DFT results

Calculations on the (100) surface plane of CdHg₂Zn₂Se₅ [Imm2, #44] (4.2 Å thin film) with HSE06 yield a calculated minimum direct band gap of 2.196 eV.